First-principles data

YCu3Ga2 (Cmmm, no. 65), neutral Y vacancy (V(Y)), 36-atom supercell, elemental reference states
functional: DFT (r2SCAN)
defect formation energy: 3.90 eV

LiAlPb2O6 (R3, no. 146), neutral Pb vacancy (V(Pb)) (site 1 of 2), 40-atom supercell, elemental reference states
functional: DFT-LDA
remark: doubtful: it includes the strain energy of another functional's geometry
defect formation energy: 8.93 eV